| Compound | Symmetry | System | Functional | Remark | Result |
|---|---|---|---|---|---|
| BeCdO2 | I-42d, no. 122 | - | optB86b-vdW | - | calculated widest gap near the Fermi level 1.446 eV; calculated gap between filled and empty levels 1.446 eV |
| TiRh3 | Pm-3m | Re substituting for Ti, 1 in 8 | HSE06 | - | density of states within about 0.4 eV of the Fermi level 0.460 states/eV per atom |
| Ac2MnNiO6 | C2/m, no. 12 | neutral Ni on the Mn site (NiMn), 40-atom host supercell, chemical potentials taken from the elemental phases | HSE06 | doubtful: it includes the strain energy of another functional's geometry | defect formation energy 3.25 eV |
| ordered Zr0.75Ti0.25Se0.25Te1.75 | P3m1, no. 156 | neutral missing Zr atom (VZr) (site 3 of 3), supercell of 36 atoms | rVV10 | - | density of states within about 0.4 eV of the Fermi level 0.555 states/eV per atom |